We ran PBE0@PBE on SnGeSiN4 in Cm (-1% biaxial strain in the (001) plane) and found that its calculated band gap is 3.0 eV.